| Formula | Case | Functional | Decadic logarithm of the forward rate coefficient in s⁻¹ at 200 °C | Decadic logarithm of the forward rate coefficient in s⁻¹ at 300 °C | Decadic logarithm of the forward rate coefficient in s⁻¹ at 400 °C | log₁₀(k_−1/s⁻¹), reverse step, per site with θ = 1 for each reacting adsorbate, T = 300 °C |
|---|---|---|---|---|---|---|
| reaction SiOC(CH3)(CHC(CH3)(O))* → acac* + Si* on Ni/Si-terminated NiSi(010) (axes b < a < c) | acac: acetylacetonate | harmonic transition-state theory on RPBE//rev-vdW-DF2 | 1.8 | 3.8 | 5.1 | 1.6 |